DFT results

We ran DFT (r2SCAN) on cerium cadmium fluoride (CeCd2F8) (space group I-42m) and found that its shear elastic modulus is 26 GPa and its Young's modulus is 72 GPa.

We ran DFT (PBE) on γ-P3N5 (space group Imm2) and found that its shear elastic modulus is 111 GPa and its Young's modulus is 258 GPa.